First-principles data

| compound | symmetry | theory | remark | ΔE_mix vs. C2 SnHfGe₂O₇ and C2 SnHfSi₂O₇ [meV atom⁻¹] |
|---|---|---|---|---|
| SnHfSiGeO₇ | P1 | DFT (r2SCAN) | doubtful: the cell and its end members may not have kept one structure | 2.286 |